When the reaction Ru(dmpd)2 → C14H21Ru* + H* (by C-H scission; Ru(dmpd)2 = bis(2,4-dimethylpentadienyl)ruthenium) at a full inhibitor layer of aniline (bound by aniline → C6H6N* + ½ H2; 1.9 per nm²) on bare Ru(0001) (1.57 nm² cell, gas at 10 Pa) is calculated with transition-state theory on r2SCAN+rVV10 (remark: not checked against measurements; with estimated vibrations), the Arrhenius activation energy for reaction from the adsorbed state (250 °C) is 0.74 eV, the log10 of the prefactor of the reaction from the adsorbed state in s⁻¹ at 250 °C is 12.3, the log10 k_fwd (k_fwd in s⁻¹, adsorbed reactant) at 250 °C is 5.2, the log10 k_r (reverse reaction, k_r in s⁻¹) at 250 °C is 4.3 and the log10 of the reactive sticking probability at 250 °C is -4.0. We ran transition-state theory on r2SCAN+rVV10 on the reaction N-H* + HfCpCl3 → N-Hf(C5H5)Cl2* + HCl (HfCpCl3 = trichloro(cyclopentadienyl)hafnium) at a full inhibitor layer of acetylacetone (enol) (bound by Hacac + NH2* → C5H7O2* + NH3; 3.4 per nm²), less one molecule per cell, on amorphous Si3N4 with 4.3 NH2 and 4.3 NH per nm² (1.16 nm² cell, gas at 10 Pa) (remark: not checked against measurements; from a constrained structure, not a true saddle; its edge-sharing tetrahedra may be unusually reactive; one patch of a glass that a learned potential made; the slab has a lower form; with estimated vibrations) and found that its Arrhenius activation energy for reaction from the adsorbed state (250 °C) is 2.23 eV, its log10 of the prefactor of the reaction from the adsorbed state in s⁻¹ at 250 °C is 13.1, its log10 k_fwd (k_fwd in s⁻¹, adsorbed reactant) at 250 °C is -8.4 and its log10 of the reactive sticking probability at 250 °C is -19.3. We ran transition-state theory on optB88-vdW//r2SCAN+rVV10 on the reaction O-H* + MoOF4 → O-MoOF3* + HF on amorphous SiO2 with 4.1 OH per 100 Å² of surface (supercell area 1.45 nm², p_gas = 10 Pa) (remark: r2SCAN+rVV10 missed its lab check on sticking probabilities; one patch of a glass that a learned potential made; the slab has a lower form) and found that its Arrhenius activation energy for reaction from the adsorbed state (250 °C) is 0.33 eV, its log10 k_fwd (k_fwd in s⁻¹, adsorbed reactant) at 250 °C is 9.3, its log10 k_r (reverse reaction, k_r in s⁻¹) at 250 °C is 11.7 and its log10 of the reactive sticking probability at 250 °C is -0.1. When the reaction C2H5O* + H2 → EtOH + H* at a full inhibitor layer of ethanol (bound by EtOH + OH* → C2H5O* + H2O; 5.9 per nm²) on amorphous HfO2 with 6.7 OH per 100 Å² of surface (supercell area 1.19 nm², p_gas = 10 Pa) is calculated with transition-state theory on optB88-vdW//r2SCAN+rVV10 (remark: r2SCAN+rVV10 missed its lab check on layers' densities and losses; one patch of a glass that a learned potential made; the reference surface relaxed to a lower form), the Arrhenius activation energy for reaction from the adsorbed state (250 °C) is 1.22 eV, the log10 k_fwd (k_fwd in s⁻¹, adsorbed reactant) at 250 °C is -0.1, the log10 k_r (reverse reaction, k_r in s⁻¹) at 250 °C is 12.4, the Arrhenius activation energy of the gaseous product's desorption step, 250 °C is 0.63 eV, the base-10 logarithm of the product desorption rate constant in s⁻¹ at 250 °C is 11.2 and the log10 of the reactive sticking probability at 250 °C is -15.0.